Within r²SCAN, Ti2Eu2O5S2 (I4/mmm) (remark: the magnetic order is undecided) is found to have a max. atomic moment of 6.16 Bohr magnetons, a saturation magnetization of 0.83 T, an abs((N_↑ − N_↓)/(N_↑ + N_↓)) at EF of 98 % and a lowest energy among non-FM spin configurations, referenced to FM of 0.0 meV per magnetic atom.

V2Li3O5 (P-1) was studied in r2SCAN+U, where its max. atomic moment equals 1.43 Bohr magnetons, its saturation magnetization equals 0.00 T and its lowest energy among non-FM spin configurations, referenced to FM equals -9 meV per magnetic atom.